PET-MAD-S 1.6+D3(BJ) (machine-learned potential) run on Al7InP6As2 (C2) finished: bulk modulus = 76 GPa
PET-OMat-S (machine-learned potential) run on Ti5C2N3 (R-3m) finished: bulk modulus = 251 GPa
PBE+D3(BJ) run on TiS3 (P21/m) finished: bulk modulus = 47 GPa
EAM (force field) run on L10 PdPt (P4/mmm) finished: bulk modulus = 269 GPa
SevenNet-0 (machine-learned potential) run on HfTaRu2O8 (C2/m) finished: bulk modulus = 224 GPa
DFT-PBE run on PdNiZn2 (Pmmm) finished: bulk modulus = 144 GPa
SevenNet-0 (machine-learned potential) run on WMo3Pt2Ag2 (Pm) finished: bulk modulus = 188 GPa
MACE-MPA-0 (machine-learned potential) run on Zn3CdO4 (P-43m) finished: bulk modulus = 116 GPa
DFT-PBE run on MgZnF4 (Cmmm) finished: bulk modulus = 95 GPa
PET-MAD-S 1.6 (machine-learned potential) run on PbGe2Si9C12 (P3m1) finished: bulk modulus = 199 GPa
PET-OMAD-S (machine-learned potential) run on CsK3Pd2Cl8 (Fmmm) finished: bulk modulus = 13 GPa
DFT-PBE run on CuGaAsCl (Cc) finished: bulk modulus = 24 GPa